GGA-PBEsol predicts that face-centered cubic nickel has a C$_{12}$ of 183.1 GPa, a C$_{44}$ of 148.9 GPa, a largest local magnetic moment (spin contribution) of 0.653 Bohr magnetons, a VRH Poisson's ratio of 0.296, an aggregate compressional wave velocity V$_{P}$ of 6.282 km/s and an aggregate shear-wave velocity V$_{S}$ of 3.384 km/s. As measured, it has a C12 of 147.3 GPa (fcc), a C44 of 118 GPa (fcc, single crystal), an ordered moment of 0.6 μB (fcc, for Ni, 0 K, neutron diffraction), a Poisson's ratio of 0.306 (isotropic, unmagnetised), a longitudinal speed of sound of 5.63 km/s (293 K, isotropic solid) and a transverse speed of sound of 3 km/s (isotropic).